DFT results

Formula, Symmetry, System, Method, Result
CsCl-type PdAl(1 1 0) slab, -, thickness t = 6.5 Å, LDA (VWN), density of states within about 0.2 eV of the Fermi energy 0.429 states/eV per atom
Ni₃Sn₂Sb₂, C2/m, -, DFT-LDA, density of states within about 0.2 eV of the Fermi energy 0.424 states/eV per atom; Hill-averaged shear modulus GH 50.17 GPa; isotropic Young's modulus in the Voigt–Reuss–Hill (VRH) scheme 132.1 GPa